We ran HSE06 on GeSiC [I-4m2] and found that its mean density of states in a window of roughly ±0.4 eV centred on E_F is 0.070 states/eV per atom.
We ran r²SCAN+SOC on ZrNb4VN6 [R3] and found that its mean density of states in a window of roughly ±0.4 eV centred on E_F is 0.313 states/eV per atom.
When a nitrogen-for-carbon substitution (N_{C}) in Mo2SrSi2C [P4/mmm] (site fraction 1/4) is calculated with HSE03, the mean density of states in a window of roughly ±0.4 eV centred on E_F is 0.343 states/eV per atom.
We ran PBEsol on a zinc-for-germanium substitution (Zn_{Ge}) in Co7Ti4Ge6 [Im-3m] (site fraction 1/12) and found that its mean density of states in a window of roughly ±0.4 eV centred on E_F is 0.597 states/eV per atom.
When an arsenic-for-tin substitution (As_{Sn}) in SnAg2 [C2/m] (site fraction 1/12) is calculated with PBEsol, the mean density of states in a window of roughly ±0.4 eV centred on E_F is 0.322 states/eV per atom.
We ran r2SCAN on a neutral vacancy on the nitrogen sublattice (V_{N}) (site 2 of 2) in Ti8CN3 [P-4m2] (calculated in a cell of 24 atoms) and found that its mean density of states in a window of roughly ±0.4 eV centred on E_F is 0.651 states/eV per atom.
When the neutral nitrogen self-interstitial (N_{i}) in Ti4N [Cmmm] (calculated in a cell of 30 atoms) is calculated with TM, the mean density of states in a window of roughly ±0.4 eV centred on E_F is 0.796 states/eV per atom.
When Pt2RhRu3 [P3m1] is calculated with PBEsol, the mean density of states in a window of roughly ±0.4 eV centred on E_F is 1.061 states/eV per atom.